First-principles data

Ba2HfS2Se2 (I4/mmm), (100) surface, 9.8 Å film by DFT (PBEsol) -> calculated electronic band gap 1.18 eV